DFT results

Crystal	Symmetry	System	Functional	Remark	Top optical phonon [cm-1]
WMoSTe3	P3m1	+2.4% uniaxial strain along [1-100]	rev-vdW-DF2	without LO-TO splitting	344
TaVO5	Pmn21	+0.8% biaxial strain in the (010) plane	PET-OMAD-S+D3(BJ) (machine-learned potential)	without LO-TO splitting	991